First-principles data

Compound  Case  Theory  Remark  Result
gaseous La(iPrCp)2⁻  singlet, anion of: bis(isopropylcyclopentadienyl)lanthanum  r²SCAN-D4//ωB97X-D3(BJ)  a ground state's spin is unsure  electronic energy difference (triplet minus singlet) 0.01 eV
aqueous reaction between the HF2⁻ anion and Si(OH)3-CH2SiH3 (a cluster analogue of SiC or SiCO) that breaks the Si–C linkage  4 added explicit waters, c(etchant) = 1 mol/L, along the associative path  r²SCAN-D4/SMD//B3LYP-D4  this method missed its lab check; the change with temperature is unreliable  log10 of the Eyring rate constant per bond (s⁻¹) at 80 °C and 1 M etchant -7.8
reactant complex of the gas-phase abstraction Ru(PhEt)(chd) + H → Ru(cyclo[C(CHCH3)CHCHCHCHCH])(chd) + H2  doublet; PhEt: ethylbenzene, chd: 1,3-cyclohexadiene  r²SCAN-D4//ωB97X-D3(BJ)  not checked against measurements  enthalpy change from the free reactants at 298 K -88.6 kJ mol⁻¹
amorphous Al2O3 with 7.2 OH per nm²  Mo(CO)6 adsorbed on a full inhibitor layer of HCOOH (bound by HCOOH + OH* → CHO2* + H2O; 4.5 per nm²), 1.11 nm² cell  r²SCAN+rVV10  one patch of a glass that a learned potential made; the slab has a lower form  minimum O(molecule)–C(inhibitor) distance 2.89 Å; h(Mo) of the precursor above the uppermost heavy atom of the unperturbed layer 1.1 Å; total Bader charge of the adsorbed molecule -0.02 e
amorphous Ga-Zn-O with Ga:Zn = 5:1  O atom (neighbours Ga at 1.89 Å (which has 4 O), Ga at 1.89 Å (3 O), Ga at 1.90 Å (4 O); 3.35 Å from the defect) at an O vacancy holding one H (charge 0; as H on metal; the missing O was bonded to 3 Ga; nearest metals Ga at 1.7 Å, Ga at 1.9 Å, Ga at 2.1 Å, Ga at 3.4 Å and Ga at 3.5 Å)  HSE06 on r²SCAN geometries  not checked against measurements; a learned potential made the glass; it may ionize in a larger cell; this form is never the stable one in HSE06  ¹⁷O isotropic hyperfine coupling constant -59.7 MHz; ¹⁷O hyperfine coupling A_xx (smallest-magnitude principal value) -54.4 MHz; oxygen-17 principal hyperfine parameter A of intermediate magnitude -54.7 MHz; principal value of A(¹⁷O) with the largest magnitude -69.9 MHz
antipolar orthorhombic (Pbca) Hf0.5Zr0.5O2 with Sc on 6.25% of the cation sites and compensating vacancies on 1.56% of the O sites  clamped to the polar phase's (001) plane at +1% biaxial strain, in its own lowest orientation, one quasi-random Hf15Zr15Sc2O63 cell  DFT (LDA)  not checked against measurements  film energy relative to the polar orthorhombic phase (Pca2_1) film -17.7 meV per formula unit
gas-phase dissociative ionization e⁻ + RuMe3 → RuMe2⁺ + CH3 + 2 e⁻  -  ωB97M-V//ωB97X-D3(BJ)  not checked against measurements  thermodynamic threshold (T = 0 K) 9.79 eV
Ga dangling bond (backed by three N) with added O near the interface of SiO2 on the polar faces of GaN  depth 0.6 Å in the GaN, Ga-polar (0001) face against SiO2, interface 1  DFT-HSE06  one site in one model; shallow levels aren't counted; a lower structure may be missing; the passivant also bonds to other atoms; a nearby site is lower; a lower state of another sort isn't counted  stable defect charge at E_F − E_V = 0, with E_V that of GaN 1 e; charge state with the lowest formation energy for E_F at the CBM of GaN -1 e